Calculated properties

r2SCAN+rVV10 predicts that nickel ditelluride (Fd3̄m) (remark: the crystal is unstable) has an energy given off on taking up solid S of 0.39 eV per S atom.